DFT results

compound	symmetry	system	theory	remark	result
WC-type NNb	P6̄m2, No. 187	+2% axial strain in the [11̄00] direction	DFT-PBEsol	without LO-TO splitting	highest zone-center phonon 539 cm⁻¹
CHf₂N₂Ti	P3m1, No. 156	+0.5% isotropic strain within the (112̄0) plane	SevenNet-l3i5 (machine-learned potential)	-	volume 11.4 Å³ per atom
YInGa4Al2N8	Pm	+2.4% uniaxial strain along [100]	DFT (LDA)	-	electron effective mass 0.19 electron masses
LuYO3	P3m1	-0.5% uniaxial strain along [11-20]	AM05	-	energy relative to the unstrained cell 0.065 meV/atom; uniaxial stress, positive in tension -0.309 GPa